First-principles data

AM05 gives trigonal Al3As2P (P3m1, no. 156) a directionally averaged hole effective mass (harmonic mean) of 0.267 m0.
DFT-PBEsol predicts that NaLa2FeO6 (R-3) (remark: doubtful) has a directionally averaged hole effective mass (harmonic mean) of 4.718 m0.
DFT-PBEsol gives BaAl2ZrO6 (R32) (at 4.5 GPa) a directionally averaged hole effective mass (harmonic mean) of 1.025 m0.
DFT-PBE predicts that cubic F2Sr (remark: doubtful) has a directionally averaged hole effective mass (harmonic mean) of 2.187 m0.
DFT-PBEsol gives rhombohedral CdO6Ti2Zn (R3, no. 146) (under biaxial strain of -1% in the (0001) plane) (remark: doubtful) a directionally averaged hole effective mass (harmonic mean) of 1.601 m0.
DFT-PBE gives tetragonal Pb3Se2Sn2Te3 (I4mm, no. 107) (+3% [110] uniaxial strain) (remark: doubtful: the gap is so narrow that the bands may be inverted) a directionally averaged hole effective mass (harmonic mean) of 0.178 m0.
DFT-PBEsol predicts that rhombohedral AsLi2NbO6 (R3, no. 146) ([0001] axis strained by +3%, remaining dimensions unchanged) (remark: doubtful) has a directionally averaged hole effective mass (harmonic mean) of 2.676 m0.
DFT (LDA) gives a sheet of SnSe a directionally averaged hole effective mass (harmonic mean) of 0.066 m0 and an average in-plane Young's modulus of the sheet of 56.14 N/m.